Calculated properties

transition-state theory on r²SCAN+rVV10 predicts that the reaction AsH3(g) → AsH2* + H* (dissociative adsorption) at the two atoms of one dimer (bare Ge and bare Ge) on clean Ge(001)-2×1 at an in-plane strain of −1.5% (2.48 nm² cell) (remark: this method missed its lab check on barriers) has a log10 of the rate of crossing the barrier in s⁻¹ (from the gas at 1 Torr, per free site, 300 °C) of 2.9, a log10 of the rate of crossing the barrier in s⁻¹ (from the gas at 1 Torr, per free site, 400 °C) of 2.8, a log10 of the rate of crossing the barrier in s⁻¹ (from the gas at 1 Torr, per free site, 500 °C) of 2.8, a log10 of the rate constant of crossing the barrier in s⁻¹ (from the adsorbed state, 300 °C) of 6.6, a log10 of the rate constant of crossing the barrier in s⁻¹ (from the adsorbed state, 400 °C) of 7.5 and a log10 of the rate constant of crossing the barrier in s⁻¹ (from the adsorbed state, 500 °C) of 8.1.
DFT (r2SCAN) gives the Hf_In-Zn_Ga complex in InGaZnO4 (No. 10) (Ga and Zn ordered in rows, charge 0, on the In site with 6 O at 2.17 to 2.23 Å) (remark: such values missed their lab check, which had only other elements) an initial-state Zn 2p binding-energy shift from the perfect crystal (one atom 1.6 Å from the defect's centre) of -0.30 eV, an initial-state Zn 2p binding-energy shift from the perfect crystal (mean over 2 atoms 2.9 Å from the defect's centre) of -0.06 eV and an initial-state Zn 2p binding-energy shift from the perfect crystal (mean over 2 atoms 4.5 Å from the defect's centre) of -0.14 eV.
r²SCAN with semicore states predicts that an O atom (bonded to 3 In and 1 Ga at 1.82 to 2.41 Å) in indium gallium oxide (amorphous, 1 In per 1 Ga) (defect-free, quenched sample 3) (remark: such values missed their lab check; a learned potential made the glass; the sign means little, as η is near 1) has a quadrupole coupling C_Q of ¹⁷O of -2.44 MHz.
optB88-vdW//r²SCAN+rVV10 gives bis(ethylcyclopentadienyl)ruthenium adsorbed on Ru(0001) surface covered by a quarter monolayer of oxygen on hcp sites in a (2×2) pattern (1.01 nm² cell) (remark: not checked against measurements; crowded by its periodic images) a molecular adsorption energy (negative if bound) of -1.40 eV.
rev-vdW-DF2 gives the band of the N-H stretch of hydrogen-bonded NH bonded to two Si (mixed with the N-H stretch of weakly hydrogen-bonded NH bonded to two Si; one mode per cell) at the reacting site after the step Mo(CO)6 → Mo(CO)5* + CO on β-Si3N4(0001) surface terminated with 6.0 NH2 and 6.0 NH per nm² (1.5 nm² cell) (remark: not checked against measurements; the product may have lower forms) an infrared intensity (per cell, field normal to the surface) of 15 km/mol.
r²SCAN+rVV10 gives the reaction [C6H5S]* + HfCl4 → Cl* + [C6H5S]HfCl3 at a full inhibitor layer of benzenethiol (bound by PhSH → C6H5S* + ½ H2; 5.4 per nm²) on clean (111) facet of Cu (1.48 nm² cell) (remark: not checked against measurements; a higher saddle may lie on the way; an inhibitor lifts off the surface, over an unknown barrier; from a constrained structure, not a true saddle) a transition-state energy (relative to the separated reactants) of 0.93 eV and an activation barrier (from the adsorbed state) of 1.26 eV.
ωB97M-V/SMD//B3LYP-D4 gives the aqueous cleavage of the Si-N bond of Si(NH2)F2-NH2 (a cluster model of silicon nitride) by HF with H3O⁺ (3 further explicit waters, etchant at 1 mol/L, its parts already together, an alternative to the lowest path found, associative path) (remark: this method missed its lab check; rough, as a constrained structure stands in for a saddle; ωB97M-V's Si-N barriers are far below those from measured etch rates) a Gibbs energy barrier at 25 °C (largest rise from the reactants or any minimum reached first) of 76.2 kJ/mol.
r²SCAN on r²SCAN+rVV10 geometries predicts that a C atom (bonded to 3 H and O) of gaseous methoxo(methyl)bis(methylcyclopentadienyl)hafnium (Hf(MeCp)2Me(OMe)) (isolated molecule) has a Bader charge of C (ground state) of 0.57 e and a Bader charge of C (with the core hole, counting its charge) of -0.53 e.
PBEsol (partly with r²SCAN force constants) + T-matrix and Boltzmann transport predicts that a Cl_O center in monoclinic Ga2O3 (threefold (two octahedral Ga neighbors) O site, charge +1, no free-carrier scattering, 1e20 defects/cm³, averaged over directions) (remark: the same calculation in r2SCAN missed its lab check on dopants that give free carriers; the defect's scattering is probably a little low) has a lattice thermal conductivity at 200 K of 23.9 W/(m K), a lattice thermal conductivity at 400 K of 11.2 W/(m K) and a lattice thermal conductivity at 600 K of 7.44 W/(m K).
LAK on r²SCAN geometries predicts that an O atom (bonded to 2 Ga and 2 Zn; to 1 Ga and 2 Zn without the defect; 2.40 Å from the defect) at an O vacancy (charge 0; the missing O was bonded to 3 Ga; nearest metals Ga at 1.4 Å, Ga at 1.5 Å, Ga at 2.1 Å, Ga at 3.2 Å and Ga at 3.3 Å) in amorphous Ga-Zn oxide (Ga:Zn = 5:1) (remark: such values missed their lab check; a learned potential made the glass; the sign means little, as η is near 1) has a quadrupole coupling C_Q of ¹⁷O of -2.31 MHz.
RPBE//rev-vdW-DF2 predicts that the reaction SiHN(CH3)2* → N(CH3)2* + SiH* on Si-terminated C49-TiSi2(021) (axes a < c < b) has an activation barrier from the adsorbed reactant of 0.14 eV.
detailed balance with unit sticking on r²SCAN+rVV10//rev-vdW-DF2 gives Al(N(CH3)2)2(iPr-amd) adsorbed on Al-terminated θ-CuAl2(001) (iPr-amd: N,N'-diisopropylacetamidinate) (remark: the same calculation in rev-vdW-DF2 missed its lab check on binding energies) a log10 of the desorption rate constant in s⁻¹ (200 °C) of -2.4, a log10 of the desorption rate constant in s⁻¹ (300 °C) of 1.9 and a log10 of the desorption rate constant in s⁻¹ (400 °C) of 4.9.
DFT (r2SCAN) predicts that wurtzite GaN with 50% Er on the cation sublattice (stress-free, one quasi-random Ga24Er24N48 cell, lowest unconstrained path found for polarization reversal in 48 formula units) (remark: not checked against measurements; the saddle is unconfirmed) has a switching barrier of 47.1 meV per formula unit.
rev-vdW-DF2 gives atomic Cl adlayer on W(110) (1.14 nm² cell) (remark: at best metastable in rev-vdW-DF2; lies above a mixture of thinner and denser layers in rev-vdW-DF2) a mean formation energy per adsorbate (13.2 per nm², against Cl2(g)) of -1.83 eV.
RPA@PBEsol//r²SCAN+rVV10 gives AlMe3 adsorbed on Si(111), with one F on each top Si atom (coverage 0.87 per nm², intact) (remark: not checked against measurements; an idealized termination; counts from the monomer, though the vapour can be largely dimers) an adsorption energy (negative if bound) of -0.27 eV.
ωB97M-V//ωB97X-D3(BJ) predicts that the gas-phase dissociation HfCl4(OMe2)⁺ → HfCl4⁺ + Me2O (remark: not checked against measurements) has a dissociation energy at 0 K of 2.37 eV.
PBE0-D3(BJ)//ωB97X-D3(BJ) predicts that the ionizing electron–AlH(SH) collision in the gas phase that yields the AlH cation, a neutral SH fragment and 2 free electrons (remark: not checked against measurements) has a thermochemical threshold energy at 0 K of 10.90 eV.
ωB97M-V//ωB97X-D3(BJ) gives the gas-phase dissociative ionization e⁻ + Mo(O)Me → MoO + CH3⁺ + 2 e⁻ (remark: not checked against measurements) a thermochemical threshold energy at 0 K of 12.62 eV.
HSE06 on r²SCAN geometries predicts that an O atom (bonded to 1 In, 1 Ga and 1 Zn at 1.84 to 2.17 Å) (the higher in coupling of 2 such) in amorphous In-Ga-Zn-O (In:Ga:Zn = 1:1:2) (defect-free, quenched sample 1) (remark: such values missed their lab check; a learned potential made the glass) has a quadrupole coupling C_Q of ¹⁷O of 6.16 MHz.
r²SCAN-D4//ωB97X-D3(BJ) gives the gas-phase dissociative ionization e⁻ + In(NHMe) → In⁺ + NHMe + 2 e⁻ (remark: not checked against measurements) a thermochemical threshold energy at 0 K of 8.47 eV.
HSE06 ΔSCF predicts that an O atom (bonded to 2 Al at 1.81 to 1.88 Å and 1 Zr at 2.22 Å; 4.4 Å from the defect's centre; 1.5 Å into the amorphous Al2O3 from the interface) at an O vacancy (charge +2; 0.6 Å into the amorphous ZrO2 from the interface) in a stack of a-ZrO2-coated a-Al2O3 (remark: atoms' shifts narrowly missed their lab check; one small model of the interface; includes a wider rearrangement of the stack; includes this model's interface dipole) has a core-level O 1s binding-energy shift (relative to the mean line inside the amorphous ZrO2 without the defect) of 1.71 eV.
r²SCAN+rVV10//rev-vdW-DF2 gives SiH4 adsorbed on Rh(111) already carrying 4.0 Cl adatoms per square nanometre (1.01 nm² cell) (remark: the same calculation in rev-vdW-DF2 missed its lab check on clean surfaces; an adsorbed state may be short-lived; it may split as it lands; the slab's lower magnetic state isn't used) an adsorption energy (negative if bound) of -0.61 eV.
hybrid DFT (HSE06) predicts that a Ru_i center in fluorite CaF2 (remark: a lower state may be missing; a further charge may be stable; the carriers may be the host's own; a charge may not be stable; this method missed its lab check) has a highest stable charge of 4 e.
ωB97X-D3(BJ) gives gaseous PdO(OH)⁻ (triplet, anion of: hydroxooxopalladium) a shortest Pd-O distance (center to ligand) of 1.792 Å, a longest Pd-O distance (center to ligand) of 1.989 Å and a O-Pd-O angle of 180 degrees.